Calculated properties

Cu1 F6 Pb1 (R$\bar{3}$, rhombohedral), (11$\bar{2}$0) face, 10.8 Å film by HSE06 -> calculated energy gap 2.3 eV
WC-type hafnium monosulfide, (11$\bar{2}$0) face, 6.7 Å film by HSE06 -> calculated energy gap 0.0 eV
C3 Ge1 Si4 (Pm, monoclinic) by LDA -> calculated energy gap 0.0 eV
Al2 As3 Ga1 (P6$_{3}$mc, hexagonal), (10$\bar{1}$0) face, 3.5 Å film by HSEsol -> calculated energy gap 2.9 eV